Calculated properties

Task: estimate the PBEsol result for CdPb₂Sn₂Te₅ [Imm2] (remark: without LO-TO splitting).
Answer: highest optical phonon frequency at Γ 121 cm^-1

Task: estimate the SCAN result for Rb₂Na₂ZrS₃Se [P1].
Answer: theoretical band gap Eg 3.32 eV

Task: estimate the r2SCAN result for MgLu₂IrO₆ [R3̄] (fixed MgLu₂CoO₆ cell).
Answer: lowest ω_opt(Γ) (< 0 if imaginary) -95.09 cm^-1

Task: estimate the mBEEF result for gadolinium orthogallate [C2/m].
Answer: net magnetization 1.40 μB per atom

Q: What does HSE06 give for NaCsTa₂S₄ [P3̄m1]?
A: The N(E) within ~0.2 eV of EF is 0.055 states/eV per atom.

Task: estimate the PET-OMAD-S (machine-learned potential) result for Ti2Co3NiAl6 [I4mm] (at 3 GPa).
Answer: lowest ω_opt(Γ) (< 0 if imaginary) 153.8 cm^-1

Task: estimate the r²SCAN+SOC result for InHf2Ti [P4/mmm].
Answer: N(E) within ~0.2 eV of EF 0.937 states/eV per atom and ⟨vF⟩ 2.831 10⁵ m/s

Q: What does r2SCAN give for BaCu2SiSe2Te2 [C2]?
A: The V/N is 27.6 Å^3/atom.

Q: What does HSE06 give for Mo₃W₅ [I4̄m2]?
A: The theoretical band gap Eg is 0.00 eV.

Q: What does PBEsol give for Lu₂Mn₃NiSn₄ [C222]?
A: The ΔHf is -0.10 eV atom⁻¹.

Task: estimate the HSE06 result for CuAu-I GaAlAs₂ (pressure: 2 GPa).
Answer: V/N 22.3 Å^3/atom

Task: estimate the N12 result for BeCd₃Se₄ [I4̄2m].
Answer: Debye temperature ΘD from the average sound velocity 232.8 K

Q: What does SevenNet-l3i5 (machine-learned potential) give for Ti₃Ir₂PdGaAl₂ [Amm2]?
A: The V/N is 15.3 Å^3/atom.

Q: What does LDA give for Ir₂CoNi [C2/m] (uniaxial [100] strain of +1.5%)?
A: The N(E) within ~0.2 eV of EF is 1.526 states/eV per atom, the ⟨vF⟩ is 3.029 10⁵ m/s, the spin polarisation near the Fermi level is -9.69 % and the largest on-site spin moment is 1.425 μ_B.

Task: estimate the PBEsol result for KNa₂ZnH₅ [Immm].
Answer: V/N 12.7 Å^3/atom

Task: estimate the HSE06+D3(BJ) result for CuC₄N₂H₄Cl₂ [C2/m] (pressure: 3 GPa).
Answer: lowest ω_opt(Γ) (< 0 if imaginary) 113.6 cm^-1